Simulation summary

Formula, Symmetry, Method, Remark, Energy of mixing from Cd2Mg2SSe3 and Cd2Mg2STe3 in the Amm2 structure [meV/atom]
ordered Cd0.5Mg0.5S0.25Te0.25Se0.5, Amm2, HSE06, doubtful: it includes the strain energy of another functional's geometry, 15.17